r2SCAN+rVV10 with HSE06 band edges run on Bi3SbSe6 (P2_1/m), Se vacancy, Wyckoff site 2e at 0.03, 0.25, 0.89, growth conditions giving the lowest defect formation energy (remark: further charges may be stable) finished: formation energy in the +2 charge state with the Fermi level at the valence band maximum = -0.47 eV, formation energy in the +1 charge state with the Fermi level at the valence band maximum = 0.53 eV, formation energy in the 0 charge state with the Fermi level at the valence band maximum = 1.17 eV
r2SCAN+rVV10 with HSE06 band edges run on strontium gallium aluminum selenide (Sr2GaAlSe5) (Cmc2_1), Al-site Si finished: zero-phonon energy for electron capture at a centre of charge +1 = 1.14 eV, reorganization energy for electron capture by the q = +1 defect = 0.71 eV, average phonon energy for electron capture in charge state +1 = 21 meV, lower bound on the HR factor for electron capture at charge +1 = 34.0, classical electron capture barrier for charge state +1 = 0.06 eV